DFT results

* monoclinic Ba6AuIn2N [P21/c]: DFT (r2SCAN) energy of formation -0.56 eV per atom
* LaSnGe [Cmcm]: DFT (r2SCAN) energy of formation -0.66 eV per atom
* cubic NbCoRuGa [F-43m]: DFT (r2SCAN) energy of formation -0.40 eV per atom
* La2PtCuAu [P21/m]: DFT (r2SCAN) energy of formation -0.79 eV per atom
* orthorhombic Ti2NbMo [Cmcm]: DFT (r2SCAN) energy of formation -0.03 eV per atom
* rhombohedral Mn2AlCr3Se8 [R-3m]: DFT (r2SCAN) energy of formation -0.92 eV per atom
* monoclinic MgPd8As2 [Cm]: DFT (r2SCAN) energy of formation -0.41 eV per atom
* K2PbCdI6 [R3]: r2SCAN+rVV10 energy of formation -1.06 eV per atom
* trigonal HfFe2P2 [P-3m1]: DFT (r2SCAN) energy of formation -0.73 eV per atom
* tetragonal Sr2Pt4Sb3As [P-4m2]: DFT (r2SCAN) energy of formation -0.85 eV per atom
* triclinic Hf2ON2 [P1]: DFT (r2SCAN) energy of formation -2.47 eV per atom
* monoclinic Cs2BeBr4 [P21/m]: r2SCAN+rVV10 energy of formation -1.74 eV per atom
* tetragonal La2MgAg4In3 [P-4m2]: DFT (r2SCAN) energy of formation -0.36 eV per atom
* monoclinic La3IrNSe [P21/m]: r2SCAN+rVV10 energy of formation -1.42 eV per atom
* ZrMn3Pd12 [P4/mmm]: DFT (r2SCAN) energy of formation -0.49 eV per atom
* YGaO3 [C2/c]: DFT (r2SCAN) energy of formation -2.98 eV per atom
* rhombohedral CuMn4PaS8 [R3m]: DFT (r2SCAN) energy of formation -1.11 eV per atom
* tetragonal CaTe2 [I4/mcm]: r2SCAN+rVV10 energy of formation -1.24 eV per atom
* SrLa2Br8 [C2/m]: r2SCAN+rVV10 energy of formation -2.28 eV per atom
* cubic AuGaAl [F-43m]: DFT (r2SCAN) energy of formation -0.35 eV per atom
* CaNi4In2 [I4/mcm]: DFT (r2SCAN) energy of formation -0.20 eV per atom
* monoclinic LaCuF5 [C2/c]: DFT (r2SCAN) energy of formation -3.26 eV per atom
* CsSr2NpO5 [Immm]: DFT (r2SCAN) energy of formation -2.99 eV per atom
* Mn2Pd8Ga [Immm]: DFT (r2SCAN) energy of formation -0.34 eV per atom
* triclinic MnMo2Cl10 [P-1]: r2SCAN+U+rVV10 energy of formation -1.18 eV per atom
* orthorhombic TaW5Mo2 [Pbam]: DFT (r2SCAN) energy of formation -0.07 eV per atom
* monoclinic Y3Pd4Al7 [C2/m]: DFT (r2SCAN) energy of formation -0.83 eV per atom
* monoclinic C16H16BrF3O2 [P21]: r2SCAN+rVV10 energy of formation -0.34 eV per atom
* tetragonal Ta2NiAl [P4mm]: DFT (r2SCAN) energy of formation -0.30 eV per atom
* tetragonal Cr2NiRh9 [P4/mmm]: DFT (r2SCAN) energy of formation -0.10 eV per atom
* VRh4Ge2 [R-3m]: DFT (r2SCAN) energy of formation -0.48 eV per atom
* monoclinic Li4ThSe4 [C2/m]: DFT (r2SCAN) energy of formation -1.60 eV per atom